Simulation summary

Al5Ir4Mo in #123; OFR2; density of states within about 0.2 eV of the Fermi level: 0.436 states/eV per atom